Simulation summary

* copper selenate (P$\bar{1}$): r2SCAN+U formation energy from the elements -0.77 eV/atom [measured: CuSeO4 (phase not stated): formation enthalpy -114.36 kcal/mol (298 K)]
* CaAg$_5$F$_8$ (I$\bar{4}$): r2SCAN meta-GGA formation energy from the elements -1.84 eV/atom
* CsAsS$_2$ (C2/c): r2SCAN+rVV10 formation energy from the elements -0.76 eV/atom
* YSc$_2$Cu$_4$Si$_4$ (Immm): r2SCAN meta-GGA formation energy from the elements -0.67 eV/atom
* CaScIn (P6$_3$/mmc): r2SCAN meta-GGA formation energy from the elements -0.42 eV/atom
* Sr$_2$CaIr (Pnma): r2SCAN meta-GGA formation energy from the elements -0.22 eV/atom
* CeNdO2Cl2 (P4mm): r2SCAN+U formation energy from the elements -3.47 eV/atom
* (C$_4$N$_2$S$_6$F$_4$)(AsF$_6$)$_2$ (P$\bar{1}$): r2SCAN+rVV10 formation energy from the elements -1.34 eV/atom
* barium zinc pyrophosphate (P$\bar{1}$): r2SCAN meta-GGA formation energy from the elements -2.62 eV/atom
* Ag8SeS2 (C2/m): r2SCAN meta-GGA formation energy from the elements -0.02 eV/atom
* C12H9BrClN3O3 (Cc): r2SCAN+rVV10 formation energy from the elements -0.10 eV/atom
* Li$_4$CaEuGe$_2$ (Pmm2): r2SCAN meta-GGA formation energy from the elements -0.50 eV/atom
* CaCuF4 (Cmc21): r2SCAN meta-GGA formation energy from the elements -2.97 eV/atom
* C$_9$H$_{11}$AlO$_2$Se (P$\bar{1}$): r2SCAN+rVV10 formation energy from the elements -0.28 eV/atom
* WMnPd6 (P4/mmm): r2SCAN meta-GGA formation energy from the elements -0.21 eV/atom
* ordered CrSeI$_{0.5}$Cl$_{0.5}$ (Pmm2): r2SCAN+rVV10 formation energy from the elements -0.94 eV/atom